Computed values

Calculations on near-interface Si dangling bond (N3 backbonds) + SH, Si3N4 on polar GaN (5.1 Å inside the a-Si3N4 layer, measured from interface 2 with the N-face (000-1) of GaN) with r2SCAN (remark: one site in one model; the site was built around H, so may be tight; a lower structure may be missing; not checked against measurements) yield a binding energy (positive if bound) relative to a free SH radical (charge 0 before and after) of 2.36 eV and a binding energy (positive if bound) relative to a free SH radical (Fermi level at the CBM of GaN) of 2.36 eV.